First-principles data

r²SCAN+rVV10 predicts that the reaction O-H* + Mo(PhEt)2 → O-Mo(PhEt)(PhEt·H)* (Mo(PhEt)2 = bis(ethylbenzene)molybdenum) at a full inhibitor layer of acetic acid (bound by AcOH + OH* → C2H3O2* + H2O; 3.4 per nm²), less one molecule per cell, on amorphous SiO2 with 4.1 OH/nm² (in-plane cell area 1.45 nm²) (remark: not checked against measurements; an unconfirmed saddle; one patch of a glass that a learned potential made; the slab has a lower form) has a transition-state energy (relative to the separated reactants) of 1.39 eV and a shift of the transition-state energy by the inhibitor (inhibited less uninhibited surface, each at its best site) of 1.49 eV.